First-principles data

| crystal | symmetry | functional | remark | result |
|---|---|---|---|---|
| C(0001) (P6<sub>3</sub>/mmc) on top of Si<sub>3</sub>N<sub>4</sub>(10-10) (P6<sub>3</sub>/m) | - | r2SCAN+rVV10 | - | shortest distance across the interface 2.99 Å; interfacial dipole energy -0.555 eV |
| OsSb<sub>2</sub>(010) (Pnnm)/SiO<sub>2</sub>(100) (P4<sub>3</sub>2<sub>1</sub>2) heterojunction | - | r2SCAN+rVV10 with HSE06 band edges | - | valence-band edge of OsSb<sub>2</sub> above that of SiO<sub>2</sub> 3.08 eV; conduction-band edge of OsSb<sub>2</sub> above that of SiO<sub>2</sub> -3.63 eV |
| CaO(100) (Fm-3m) on top of Cs<sub>2</sub>Se<sub>3</sub>(110) (Cmc2<sub>1</sub>) | - | r2SCAN+rVV10 | - | W<sub>sep</sub> 0.286 J/m2; shortest distance across the interface 2.67 Å; interfacial dipole energy -0.104 eV |
| P-43n Ag3PO4(110) on F-43m CdS(110) | - | r2SCAN+rVV10 | - | W<sub>sep</sub> 0.938 J/m2; shortest distance across the interface 2.19 Å; interfacial dipole energy -0.0886 eV |
| ordered CdTe<sub>0.25</sub>S<sub>0.75</sub> | I-42m, #121 | r2SCAN meta-GGA | - | E<sub>form</sub> -0.72 eV atom⁻¹ |
| interface between W(110) and SrHfO<sub>3</sub>(001) | - | r2SCAN+rVV10 | this method failed a lab check: a work of adhesion's change between two substrates | W<sub>sep</sub> 1.90 J/m2; work of adhesion W<sub>ad</sub> (at most 2γ_metal) 1.90 J/m2; equilibrium wetting angle θ<sub>eq</sub> 121 ° |
| K<sub>2</sub>S<sub>3</sub>(010) (Cmc2<sub>1</sub>)/SrO(100) (Fm-3m) heterojunction | - | r2SCAN+rVV10 with HSE06 band edges | - | valence-band edge of K<sub>2</sub>S<sub>3</sub> above that of SrO 0.751 eV; conduction-band edge of K<sub>2</sub>S<sub>3</sub> above that of SrO -1.66 eV |
| ScOBr in bilayer form | - | r2SCAN+rVV10 | this method failed a lab check: normal stiffness | interlayer normal stiffness 38.7 GPa/nm |
| AuSn<sub>4</sub>(110) (Ccce) on top of PbTe(100) (Fm-3m), lattice match 2 | - | r2SCAN+rVV10 | - | shortest distance across the interface 3.01 Å; interfacial dipole energy 0.101 eV |
| Ga<sub>2</sub>Te<sub>5</sub>(121) (I4/m)/Sb<sub>2</sub>AsS<sub>2</sub>(20-1) (C2/m) heterojunction | - | r2SCAN+rVV10 with HSE06 band edges | - | valence-band edge of Ga<sub>2</sub>Te<sub>5</sub> above that of Sb<sub>2</sub>AsS<sub>2</sub> -0.871 eV; conduction-band edge of Ga<sub>2</sub>Te<sub>5</sub> above that of Sb<sub>2</sub>AsS<sub>2</sub> 0.0180 eV |
| Pb<sub>2</sub>O<sub>3</sub>(10-2) (P2<sub>1</sub>/c)/SiO<sub>2</sub>(10-10) (P3<sub>2</sub>21) heterojunction | - | r2SCAN+rVV10 with HSE06 band edges | - | valence-band edge of Pb<sub>2</sub>O<sub>3</sub> above that of SiO<sub>2</sub> 1.41 eV; conduction-band edge of Pb<sub>2</sub>O<sub>3</sub> above that of SiO<sub>2</sub> -4.47 eV |
| C2/c Y2GeO5(20-1) on P21/c La2SiO5(010) | - | r2SCAN+rVV10 with HSE06 band edges | - | valence-band edge of Y<sub>2</sub>GeO<sub>5</sub> above that of La<sub>2</sub>SiO<sub>5</sub> -0.251 eV; conduction-band edge of Y<sub>2</sub>GeO<sub>5</sub> above that of La<sub>2</sub>SiO<sub>5</sub> -0.631 eV |
| RhTe<sub>2</sub>/1L SnS<sub>2</sub> | - | r2SCAN+rVV10 | - | work of adhesion W<sub>adh</sub> for rigid separation 0.259 J/m2; vertical separation d<sub>z</sub> at the interface 3.35 Å; contact work function 5.17 eV; shift of the vacuum level caused by the 2D overlayer 0.0719 eV |
| V<sub>2</sub>AlC(0001) (P6<sub>3</sub>/mmc) on top of BiVO<sub>4</sub>(001) (Pbcn) | - | r2SCAN+rVV10 | this method failed a lab check: work of separation | W<sub>sep</sub> 3.13 J/m2 |
| bilayer VGeTe3 | - | r2SCAN+rVV10 | - | interlayer normal stiffness 46.7 GPa/nm; shear stiffness K<sub>s</sub> 15.5 GPa/nm; spacing between the closest atomic planes of the two layers 3.39 Å |
| P4/nmm SrHCl(001) on I4/mmm La2O2Te(101) | - | r2SCAN+rVV10 with HSE06 band edges | - | valence-band edge of SrHCl above that of La<sub>2</sub>O<sub>2</sub>Te -3.78 eV; conduction-band edge of SrHCl above that of La<sub>2</sub>O<sub>2</sub>Te -1.35 eV |